Within HSE, a Ga vacancy near the interface of Al2O3 on GaN(0001) (1.6 Å into the GaN from interface 2 (N-face (000-1) GaN against Al2O3), site bonded to 4 N) (remark: one site in one model; not converged with the cell's size; this method missed its lab check) is found to have a disproportionation energy U_eff for 2 D^q → D^(q+1) + D^(q−1), q = -2 of 0.64 eV.
the gas-phase reaction As(CF3)3 → As(CF3)2 + CF3 was studied in CCSD(T)//PBE0-D3(BJ), where its ΔH_diss(298 K) of the bond equals 255.3 kJ/mol.
the NiSi (012) twin boundary (MnP type) was studied in PBEsol + Landauer transport (remark: the same calculation in r2SCAN missed its lab check on pure metals' clean boundaries), where its resistance-area product equals 1.66 fΩ m², its mean probability of electron backscattering at the interface equals 47.2 % and its Landauer conductance divided by cross-sectional area equals 0.2847 ×10¹⁵ S/m².
Within r²SCAN, the (102) boundary between rutile TiO2 grains tilted symmetrically about [010] (remark: may depend on the cell's size) is found to have a minimum O-O separation of 2.46 Å, a shortest oxygen-titanium distance of 1.73 Å and a minimum Ti-Ti separation of 2.87 Å.
adsorbed C2H4 on Si-terminated tetragonal MoSi2(112) was studied in RPBE//rev-vdW-DF2 (remark: the same calculation in rev-vdW-DF2 missed its lab check on binding energies), where its G_ads (harmonic), 10 Pa, 200 °C equals 0.56 eV, its G_ads (harmonic), 10 Pa, 300 °C equals 0.82 eV and its G_ads (harmonic), 10 Pa, 400 °C equals 1.08 eV.
Within CCSD(T)//ωB97X-D3(BJ), the gas-phase dissociative ionization e⁻ + ZrCpBr → ZrBr + Cp⁺ + 2 e⁻ (remark: not checked against measurements; a ground state's spin is unsure) is found to have a thermodynamic threshold (T = 0 K) of 13.63 eV.
Within r2SCAN+rVV10, the etch step *AlF2 + *F → AlF3(g) (the Al is an adatom, and takes F from the terrace) on RuAl(110) surface carrying 4.0 F atoms per nm² on its terrace (A = 1.00 nm² per surface cell) (remark: r2SCAN+rVV10's magnetism here may be an artefact) is found to have a ZPE(TS) − ZPE(IS) of -0.02 eV and a ZPE correction to ΔEr to the separated products of -0.02 eV.
Within r2SCAN on r2SCAN+rVV10 geometries, an F atom (bonded to C; one of 6 alike) of intact adsorbed hexafluorobutadiene on bare Co(0001) surface (adsorbate coverage of 1.19 per nm²) is found to have a Bader charge on F in the ground state of -0.65 e, a q_Bader(F) with the core hole (hole charge included) of 0.02 e, a Bader electrons gained by the adsorbate upon core-hole creation (overestimates the charge transfer) of 0.79 and a peak-to-peak variation of the initial-state fluorine 1s shift among like atoms of 0.34 eV.
An O atom (bonded to 1 In, 1 Ga and 2 Zn; 2.56 Å from the defect) at an O vacancy (charge +2; the missing O was bonded to 1 In and 2 Zn; nearest metals Zn at 1.9 Å, Zn at 2.3 Å, In at 2.4 Å, Zn at 3.3 Å and In at 3.3 Å) in InGaZnO4 quenched into the amorphous state at 270 K ps⁻¹ was studied in r²SCAN (remark: such values missed their lab check; a learned potential made the glass), where its ¹⁷O C_Q equals 3.47 MHz and its quadrupolar asymmetry parameter ηQ equals 0.71.
Within r²SCAN, MgNi2-type NbZn2 (r2SCAN-optimized geometry) is found to have a specific Sharvin conductance, (0001) plane of 0.251 ×10¹⁵ S/m², a specific Sharvin conductance, (10-10) plane of 0.237 ×10¹⁵ S/m², a specific Sharvin conductance, (11-20) plane of 0.241 ×10¹⁵ S/m² and a specific Sharvin conductance, (10-11) plane of 0.238 ×10¹⁵ S/m².
Ga-substituted wurtzite Al0.75Sc0.25N (8.33% cation-site substitution) ((0001) thin film, in-plane biaxial strain -2%, one Al32Sc12Ga4N48 quasirandom supercell, homogeneous ferroelectric switching along the path through the planar h-BN-like configuration) was studied in r²SCAN, where its Ps = ΔP/2 along the c axis equals 129.4 μC/cm².
N-site Sn at the (111) ISF in BN (F-43m) (defect charge of -1) was studied in PBEsol on r2SCAN geometries (remark: not checked against measurements), where its dopant segregation energy at the site closest to the fault plane, taken from the side of the polar fault with the lower dopant energy, negative values meaning segregation is favored equals -0.428 eV.
Within HSE, the (C_i + C_i) complex in C (Fd-3m) (charge -1, spin 1/2, about C1 symmetry, nucleus: C with 4 C at 1.55 to 1.56 Å, 4.39 Å from the atom with the most spin) is found to have a ¹³C Fermi contact term a of 29.0 MHz, an axial component b of the carbon-13 hyperfine tensor (A∥ = a + 2b) of 1.70 MHz, a net spin within the atom's Voronoi cell of 0.016 electrons, a l = 0 projected spin population in the atom's PAW sphere of 0.004 electrons and a PAW-sphere p spin population of the atom of 0.008 electrons.
Within HSE, the (Mg_Si + V_N) complex in beta-Si3N4 (charge -2, spin 1/2, on the N site with 3 Si at a mean 1.73 Å, about Cs symmetry, nucleus: Si with 3 N at 1.78 Å, with the most spin) (remark: the isotropic part lacks core polarization) is found to have an isotropic part of the ²⁹Si hyperfine tensor of -844 MHz and an anisotropic ²⁹Si hyperfine constant b (A∥ = a + 2b) of -33.0 MHz.
Within rev-vdW-DF2, SiBrCl3(ads) → SiBrCl2(ads) + Cl(ads) on Si-terminated NbSi2(10-12) (remark: this method missed its lab check) is found to have an Ea from the adsorbed reactant of 0.41 eV and a transition-state energy referenced to the vapor-phase reactant of -0.03 eV.
NH3⁺ formation by elimination of neutral BF2 from gas-phase BF2(NH3)⁺ was studied in ωB97M-V//ωB97X-D3(BJ) (remark: not checked against measurements; a structure keeps a stray imaginary mode), where its dissociation energy (T = 0 K) equals 5.63 eV.
Interstitial F in Cu (Fm-3m) was studied in r²SCAN (remark: not checked against measurements), where its formation energy relative to the most stable F site equals 0.89 eV.
Within ωB97M-V/SMD//B3LYP-D4 with no outer waters, the aqueous conversion of [NbO(O2)(OH)3(H2O)]²⁻ (distorted pentagonal bipyramidal, singlet, ligand bound by 2 O) to [Nb(O2)(OH)5]²⁻ (pentagonal bipyramidal, singlet, ligand bound by 2 O) (balanced by liquid water; ligand, in any protonation state: peroxide) (remark: not checked against measurements) is found to have a standard Gibbs energy change (ΔG°, 25 °C) of 3.6 kJ/mol.
Within rev-vdW-DF2, the reaction CH3NC(CH3)(O)NCH3* → CH3NC(CH3)O* + CH3N* on Ir(111) (remark: not checked against measurements) is found to have a ΔrE for separately adsorbed species of -1.72 eV.
Within rev-vdW-DF2, CH3N(CH2)CH3 adsorbed on Al/Sc-terminated Al3Sc(111) is found to have a sum of net atomic Bader charges over the adsorbate of -0.68 e, an adsorbate-induced work function change, one adsorbate per 1.16 nm² of -0.70 eV and a harmonic ν_max of the adsorbate of 3023 cm⁻¹.
Al(CH3)3 on a clean TiC(100) slab (molecular adsorption, coverage 0.82 nm⁻²) was studied in r2SCAN+rVV10 (remark: this method missed its lab check; counts from the monomer, though the vapour can be largely dimers), where its adsorption energy (negative if bound) equals -1.92 eV.
Within optB88-vdW//r2SCAN+rVV10, the reaction OH* + benzotriazole → C6H4N3* + H2O on amorphous SiO2 with 4.1 OH per nm² (1.45 nm² cell) (remark: not checked against measurements; one patch of a glass that a learned potential made; the slab has a lower form) is found to have a ΔE, separated reactants → adsorbed products of -0.62 eV, an overall reaction energy, separated reactants to separated products of -0.02 eV and a reaction energy for desorption of the gaseous product of 0.60 eV.
Within B2GP-PLYP-D3(BJ)//ωB97X-D3(BJ), the gas-phase dissociative ionization e⁻ + HfBr → Hf⁺ + Br + 2 e⁻ (remark: not checked against measurements; includes a large, rough spin-orbit shift; spin-contaminated; an atom's spin-orbit lowering may be too small) is found to have a thermodynamic threshold (T = 0 K) of 10.90 eV.
gaseous SnCl3(OEt) (name: trichloro(ethoxo)tin) was studied in ωB97M-V//ωB97X-D3(BJ) (remark: not checked against measurements; the ion is at best metastable), where its AIE equals 9.79 eV.